1. Mg_2 cluster on α-cristobalite SiO2(101) with 4.9 single silanols per nm², lowest total energy among the structures sampled, no cluster-surface reaction: DFT (PBEsol) (remark: the same calculation in r2SCAN+rVV10 missed its lab check) average adatom–adatom binding energy per atom of the cluster, isolated-adatom reference (positive = attractive) 0.07 eV, binding energy of one atom to the rest of the adsorbed cluster, relative to an isolated adatom (positive if bound) 0.14 eV, E_f/atom, referenced to the bulk metal 1.46 eV, binding energy per atom relative to free atoms (positive = bound) 0.26 eV